{"formula": "AlMe2(OiPr) adsorbed on bare InP(110)", "case": "non-dissociative adsorption, θ = 0.68 nm⁻²", "xc": "r2SCAN+rVV10", "shortest bond from adsorbate Al to surface P [Å]": 2.48, "shortest bond from adsorbate O to surface In [Å]": 2.27, "largest change in Al-O bond length on adsorption [Å]": 0.142, "largest change in C-O bond length on adsorption [Å]": 0.050, "largest change in Al-C bond length on adsorption [Å]": 0.041}